Formula & Symmetry & Case & Theory & Surface energy γ [J/m2] \\
\hline
TiGa2 & I4_1/amd, No. 141 & (116) facet & r2SCAN & 1.3 \\
Ca8Ti7GeO24 & I4/m, No. 87 & (114) facet & r2SCAN & 1.3 \\
SrTh3N4 & P63/mmc & (0001) surface & r2SCAN & 1.0 \\
AlTi2O5 & Cmcm, No. 63 & (023) facet & r2SCAN & 0.9 \\